When CaTiTeO6 in P312, no. 149 is calculated with r²SCAN+rVV10, the bulk modulus is 116 GPa.
When Sc3V7C8 in I4/m, no. 87 is calculated with r2SCAN, the bulk modulus is 214 GPa.